LDA predicts that layered hexagonal AlN alloyed with B and Y (16.7% and 16.7% of the cation sublattice, respectively), flat layers imposed (stress-free, Al32B8Y8N48 SQS supercell, one configuration) (remark: the same calculation in HSE06 missed its lab check) has a calculated band gap E_g (counting any defect levels) of 1.97 eV.
r²SCAN predicts that Mo_W in 2H-tungsten disulfide (P6_3/mmc) (2H stacking, cell parameters taken from experiment, defect charge 0) has a S Bader charge averaged over 6 atoms located 2.4 Å from the center of the defect of -0.66 e, a W Bader charge averaged over 6 atoms located 3.2 Å from the center of the defect of 1.36 e and a S Bader charge averaged over 3 atoms located 4.0 Å from the center of the defect of -0.68 e.